Crystal	Symmetry	Theory	Result
ZrVF6	Fm-3m	GW (G0W0@r²SCAN)	computed smallest direct gap 4.01 eV; computed E_g^SOC 3.94 eV; quasiparticle residue at the top of the valence band 0.63; quasiparticle weight at the conduction band minimum 0.71
ordered TlYTe1.5S0.5	P3m1	DFT-HSE06	computed smallest direct gap 2.40 eV; computed E_g^SOC 0.92 eV; computed direct band gap with SOC 2.19 eV